Computed values

[HSE06-D3(BJ)//r2SCAN+rVV10 with a ωB97M-V cluster correction] hydrogen-passivated Si(100)-2×1 surface with one hydrogen atom on each dimer atom, etch step H(g) → H (on the site's neighbour Si), with none of the surface's bonds parted, though Si-Si is stretched to 2.9 Å (the first reaction of H• near the C-Si back bond of (*Si)2(*SiH)CH; C in place of the reacting Si atom), simulation box with 1.18 nm² in-plane area (remark: not checked against measurements): reaction energy from separated reactants to product = -0.97 eV
[r2SCAN meta-GGA] Cu3Pd (space group No. 221), mode I cleavage on (100), Cu₃Au-type, interplanar spacing 1.84 Å at the cut, Cu layer exposed on one fracture surface, Cu/Pd mixed layer on the other: energy per unit area to pull the two half-crystals rigidly apart by 1.4 Å = 2.520 J m⁻², energy per unit area to pull the two half-crystals rigidly apart by 1.9 Å = 3.016 J m⁻², energy per unit area to pull the two half-crystals rigidly apart by 2.6 Å = 3.343 J m⁻², energy per unit area to pull the two half-crystals rigidly apart by 3.6 Å = 3.491 J m⁻², ideal work of separation (rigid, fully separated) = 3.531 J m⁻²
[GGA-PBEsol] zircon-type hafnium(IV) silicate, interstitial vanadium diffusion, path: the lowest for long-range travel along one line, charge +2 (remark: not checked against measurements): migration energy = 0.96 eV, pressure derivative of the migration barrier, dE_m/dP = 2.1 Å³
[r2SCAN+rVV10] monoclinic (P21/c) HfO2 with Li on 6.25% of the cation sites and compensating vacancies on 4.69% of the O sites, stress-free, one quasi-random Hf30Li2O61 cell (remark: not checked against measurements): VRH bulk modulus = 202 GPa, arithmetic mean of the Voigt and Reuss shear moduli = 92 GPa
[r2SCAN meta-GGA] transgranular (lattice) diffusion of Zn in fcc Rh (remark: this method missed its lab check): migration energy of the Zn–vacancy pair on Rh sites = 1.70 eV
[optB88-vdW//rev-vdW-DF2] elementary step SiCl2SiCl3* → SiCl3* + SiCl2* over (Ni,Si)-terminated NiSi(010) indexed with b < a < c (remark: the same calculation in rev-vdW-DF2 missed its lab check; the saddle has no imaginary mode on a rigid slab): barrier height from the adsorbed reactant to the transition state = 0.39 eV
[HSE06 hybrid DFT] baddeleyite-type hafnium(IV) oxide, S_O-Nb_Hf complex, most stable geometry for each charge state (remark: not checked against measurements): variation in defect formation energy with Fermi level at the top of the valence band, charge state +1, isotropic volume change of -1.5% = -6 meV, variation in defect formation energy with Fermi level at the top of the valence band, charge state +1, isotropic volume change of +1.5% = -35 meV, formation enthalpy change of the defect in charge state +1 with -2% equibiaxial strain in the (001) plane, Fermi energy at the valence-band edge = 338 meV, formation enthalpy change of the defect in charge state +1 with +2% equibiaxial strain in the (001) plane, Fermi energy at the valence-band edge = -371 meV, ΔE^f (q = +1, E_F = E_v, σ ∥ [100], ε = -1%) = -45 meV, ΔE^f (q = +1, E_F = E_v, σ ∥ [100], ε = +1%) = 35 meV
[rev-vdW-DF2] NH3* → NH2* + H* on EtCp-precovered Ru(10-15) (1.8 EtCp/nm²), slab area 1.69 × 10⁻¹⁴ cm² per cell (remark: not checked against measurements): reaction energy relative to isolated adsorbed species, without coadsorbate interactions = -0.84 eV
[BEEF-vdW on rev-vdW-DF2 geometries] bare Ni(111), ordered monolayer of the alkyne C12H5F17 (R-C≡CH → RCC* + ½ H2, R = 1H,1H,2H,2H-perfluorodecyl), 2.75 molecules per nm², 1 per cell (remark: not checked against measurements; uncertain by about 0.2 μB): FM slab spin moment difference, coated minus uncoated = -1.2 μB per molecule
[r2SCAN+rVV10] clean GaAs(110) slab, N atom (in NH2; bonded to 2 H, and to Ga of the surface) of the adsorbed product of the step NH3 → NH2* + H* (NH3 dissociates at a bond to H), adsorbate coverage of 0.74 per nm² (remark: the product may have lower forms): N–H bond length = 1.01 Å, N–Ga bond length to the surface = 1.85 Å, Δz above the uppermost heavy atom of the adsorbate-free surface = 1.4 Å
[PBEsol (partly with r2SCAN force constants) + T-matrix and Boltzmann transport] IGZO (space group No. 160), Na_In, ordered structural model, uncharged defects at 1 × 10²⁶ m⁻³, orientation-averaged (remark: the same calculation in r2SCAN missed its lab check; the real, disordered material conducts heat much less well): lattice thermal conductivity κ_L at room temperature in the mass-only approximation for defect scattering = 21.2 W/mK, κ_L (300 K, defect IFC perturbation only) = 14.6 W/mK
[RPBE on rescaled r2SCAN geometries] single He atom inserted into amorphous WN, mean of the supercells, without zero-point correction (remark: not checked against measurements; a learned potential made the glass): minimum solution energy per He atom, referenced to gaseous He = 0.96 eV
[G0W0@ωB97X-D3(BJ)//ωB97X-D3(BJ)] gaseous SeCl(NiPr2), name: chloro(diisopropylamido)selenium: ionization energy of occupied level 7, counted from the highest, degenerate levels grouped = 12.5 eV, ionization energy of occupied level 8, counted from the highest, degenerate levels grouped = 13.2 eV, ionization energy of occupied level 9, counted from the highest, degenerate levels grouped = 13.9 eV, ionization energy of occupied level 10, counted from the highest, degenerate levels grouped = 14.4 eV, ionization energy of occupied level 11, counted from the highest, degenerate levels grouped = 15.1 eV, ionization energy of occupied level 12, counted from the highest, degenerate levels grouped = 16.0 eV
[transition-state theory on RPBE with r2SCAN+rVV10's prefactor] isolated Au adatom at the B-type step (triangular microfacet) on Os(0001) (remark: the same calculation in r2SCAN+rVV10 missed its lab check on barriers; only a scale, as the barrier is under 3 kT): per-path rate constant for adatom hopping on the terrace at 250 °C = 8.4e+10 s⁻¹, per-path rate constant for adatom hopping on the terrace at 400 °C = 1.5e+11 s⁻¹
[TASK on r2SCAN geometries] InSb (F-43m) at a substitutional S doping level of 4.5×10²⁰ cm⁻³ (Sb-site dopant fraction x = 3.12%), periodically arranged neutral impurities, cell dimensions from r2SCAN+rVV10 for the undoped crystal, no spin-orbit interaction (remark: not checked against measurements): ΔE_V on doping (host-core aligned) = -0.078 eV, VBM spectral weight = 95 %, S contribution to the valence band maximum = 0.9 %, E_C(doped) − E_C(undoped) with the host cores aligned = -0.216 eV, CBM spectral weight = 88 %, S character of the CBM = 2.3 %
[DD-r2SCAN] monoclinic zirconium(IV) oxide, Sc_Zr, net magnetization 1 μB (q = 0), 0 μB (q = -1) (remark: the same atoms are lower as another defect): ΔQ in the one-dimensional configuration coordinate diagram (0/-1) = 2.52 amu^½ Å, largest single-atom relaxation between charge states 0 and -1 = 0.17 Å
[rev-vdW-DF2] reaction Zr(N(CH3)2)3(Cp)* + H* → Zr(N(CH3)2)2(Cp)* + HN(CH3)2* on Si-terminated ZrSi2(021) (axes c < a < b) (remark: this method missed its lab check; the saddle is only one stage's, and another may be higher; DFT didn't follow the whole path): activation energy relative to the separately adsorbed reactants = 1.16 eV
[r2SCAN+rVV10] clean In2O3(111) surface of the bixbyite phase, reaction In(OiPr)* + iPrOH(g) → In(OiPr)2* + H* (on O) at a top In atom (originally bonded to 5 O), periodic surface cell, 1.78 nm² in area (remark: not checked against measurements; a state may be metastable): reaction energy of ligand uptake = -0.99 eV
[GGA-PBEsol] polar o-phase (Pca21) ZrO2 containing uncompensated O vacancies at a site concentration of 1.56%, Zr32O63 supercell of a (001) film at -2% biaxial strain, uniform switching path through the tetragonal structure (remark: the same calculation in r2SCAN+rVV10 missed its lab check; real films switch at far lower fields): intrinsic E_c from the steepest slope of the path (forward) = 10.8 MV/cm, intrinsic E_c from the steepest slope of the path (backward) = 10.8 MV/cm
[HSE06 hybrid DFT] zirconium(IV) silicate (space group No. 141), V_Si-V_O complex, charge -3, spin 1/2, about Cs symmetry, nucleus: Zr with 7 O at 2.14 to 2.30 Å, with the most spin (remark: hardly checked against measurements for such a metal; much of the isotropic part may be the PAW potential's error; the isotropic part is numerically unsure by about 3 MHz; the orbital term is left out, and may be large; the isotropic part lacks core polarization): isotropic component of the ⁹¹Zr hyperfine tensor = -79.9 MHz
[PBEsol on HSE06 geometries] carbon (space group No. 227), Zr_C, charge +1, spin 1/2, about Cs symmetry, nucleus: C with 4 C at 1.51 to 1.55 Å, 2.21 Å from the atom with the most spin, mean of 2 alike: A_iso(¹³C) = 18.6 MHz, axial component b of the carbon-13 hyperfine tensor (A∥ = a + 2b) = 3.93 MHz, N↑ − N↓ in the atom's Voronoi cell = 0.030 electrons
[r2SCAN meta-GGA] amorphous Ga-Zn mixed oxide with a molar Ga-to-Zn ratio of 1:1, O atom (bonded to 3 Zn; to 1 Ga and 2 Zn without the defect; 1.54 Å from the defect) at interstitial H (charge -1; as a hydroxyl; nearest metals Zn at 2.2 Å, Zn at 2.3 Å, Zn at 2.4 Å, Zn at 2.5 Å and Zn at 2.8 Å) (remark: not checked against measurements; a learned potential made the glass; metals trap two of the electrons; includes a lasting rearrangement of the glass; without the cell's charged background, about 0.2 eV higher per unit of positive charge; with the core hole its sign may differ): initial-state chemical shift of the O 1s binding energy from its mean in the defect-free film = -0.25 eV, initial-state ΔBE(O 1s) vs. the same atom without the defect = 0.24 eV
[RPBE on rescaled r2SCAN geometries] tantalum monoarsenide (space group No. 109), freestanding 0.59-nm-thick (001)-oriented thin film, 4 atomic layers thick, inequivalent surfaces, Ta-terminated top covered by an ordered oxygen overlayer at 8.4 atoms nm⁻² (remark: not checked against measurements): surface binding energy per adsorbed O atom with respect to ½ O2 (negative if favourable, not ZPE-corrected) = -4.47 eV
[r2SCAN meta-GGA] non-crystalline In–Ga–Zn oxide with [In]:[Ga]:[Zn] = 1:2:1, Ga atom (bonded to 4 O; to 5 O without the defect; 3.45 Å from the defect) at interstitial H (charge -1; as a hydroxyl; nearest metals Zn at 2.3 Å, Zn at 2.4 Å, Ga at 2.6 Å, Zn at 2.8 Å and Ga at 3.1 Å) (remark: such values missed their lab check; a learned potential made the glass; metals trap two of the electrons, and in HSE06 such forms are almost never as stable as charge +1): ⁷¹Ga quadrupolar coupling constant C_Q = 8.7 MHz, electric field gradient asymmetry parameter = 0.56
[rev-vdW-DF2] β-Si3N4(0001) (NH2: 6.0 nm⁻², NH: 6.0 nm⁻²), band of the bend of NH bonded to Hf and Si (one mode per cell) at the reacting site after the step N-H* + N-Hf(NH2)3* → (N)2Hf(NH2)2* + NH3 (earlier: HfCl4 binds at N-H and loses Cl as HCl, then NH3 replaces the grafted group's Cl with NH2, releasing HCl (three times)), computational cell 1.5 nm² in area (remark: not checked against measurements; the product may have lower forms): per-cell infrared absorption intensity for light polarized normal to the surface = 25 km/mol
[r2SCAN-D4/SMD//B3LYP-D4] attack by two HF(aq) on the SiN_x model cluster Si(NHSiH3)F2-NHSiH3 with rupture of the Si–N bond, associative route in 1 M pre-associated etchant with 3 extra explicit solvent waters (remark: this method missed its lab check; ωB97M-V's Si-N barriers are far below those from measured etch rates): free energy of activation ΔG_act (25 °C, max. rise from reactants or any prior minimum) = 42.7 kJ mol⁻¹, decadic logarithm of the Eyring–Polanyi rate per bond in s⁻¹ at 25 °C with the pre-formed etchant complex at 1 mol dm⁻³ = 5.3
[PBEsol on HSE06 geometries] anatase (titanium(IV) oxide), Ni_Ti, net charge +2, spin quantum number 1, approx. C2 local symmetry (remark: a lower, rearranged state exists): integrated spin density summed over all Ni sites = 0.24 electrons, integrated spin density summed over all O sites = 1.82 electrons, integrated spin density summed over all Ti sites = -0.06 electrons
[HSE06-D3(BJ)//r2SCAN+rVV10] unpassivated AlN(10-10) surface, etch step SOCl2(g) → Cl (on 1 Al) + SOCl (on 1 Al and 1 N), with the surface's Al-N formed, and Al-N parted (SOCl2 breaking its S-Cl bond), simulation box with 0.93 nm² in-plane area (remark: crowded by its periodic images): theoretical thin-slab bandgap (before the etch step, surface states included) = 3.89 eV, highest occupied level of the slab relative to the vacuum level before reaction = -6.34 eV, energy of the lowest unoccupied state of the initial slab, referenced to vacuum = -2.45 eV
[rev-vdW-DF2] Si2H6 adsorbate on RhSi(011) in the MnP structure type (axis setting b < a < c), Si-terminated and precovered with 8.8 Cl atoms per nm², slab area 1.58 × 10⁻¹⁴ cm² per cell (remark: this method missed its lab check on clean surfaces; an adsorbed state may be short-lived): adsorption energy (negative values indicate binding) = -0.31 eV
[PBEsol on r2SCAN geometries] platinum dialuminide (space group No. 225), Sc diffusion by exchange with a vacancy, Al-site species + V_Al pair, chemical-potential range cut off by elemental precipitation or spontaneous vacancies, stability against other compounds not imposed (remark: the same calculation in r2SCAN missed its lab check; diffusion in real samples may be far faster): Q with thermal equilibrium vacancies (Pt-rich limit) = 1.96 eV, Q with thermal equilibrium vacancies (Al-rich limit) = 3.26 eV
[DD-RSH-CAM] orthorhombic diantimony triselenide, N_Se, Wyckoff 4c, CN = 3 (Sb), d_avg = 2.87 Å (remark: a further charge may be stable; this method missed its lab check): q_min (lowest stable charge state) = -1 e
[rev-vdW-DF2] amorphous SiO2 with 4.1 OH per nm², band of the O-H stretch of hydrogen-bonded OH bonded to Si (one mode per cell) at the reacting site after the step O-H* + SiMe3Cl → O-SiMe2Cl* + CH4, 1.5 nm² cell (remark: not checked against measurements; one small patch, and a learned potential made the glass; the product may have lower forms): per-cell infrared absorption intensity for light polarized normal to the surface = 14 km/mol